First-principles data

HSE06 predicts that AlO8ScV2 (space group I-4m2) (remark: doubtful: two programs disagree under PBEsol) has a ΔE_mix vs. I41/amd ScVO4 and I41/amd AlVO4 of 77.62 meV/atom.